First-principles data

Task: estimate the DFT (r2SCAN) result for SeO₂ (Pbcm).
Answer: electronic permittivity by r2SCAN 3.70